Calculated properties

[DFT (r2SCAN)] alpha-Ti [P63/mmc, No. 194], (20-21) facet: work function = 3.89 eV; vs experiment: Ti (P63/mmc): work function = 4.16 eV (mean of literature values)
[DFT (r2SCAN)] Ti4InAlN2 [Pmmn], (101) surface: work function = 3.91 eV